Calculated properties

Cu$_{4}$ScTi (P4/mmm, no. 123) / r²SCAN / net spin moment: 0.09 μB/atom